First-principles data

compound; method; W_sep [J/m²]; shortest interfacial contact distance [Å]; interface dipole barrier [eV]
CoAsS (010) (Pca2_1)/Ca3Ti2O7 (100) (Cmc2_1) junction; r2SCAN+rVV10; 0.694; 2.82; 0.926